{"formula": "ScNi4Bi", "sg": "#216", "xc": "r2SCAN", "sizes of spin moments (with spin-orbit coupling, Ni) [μB]": 0.43, "net spin moment (with spin-orbit coupling) [μB per formula unit]": 1.48}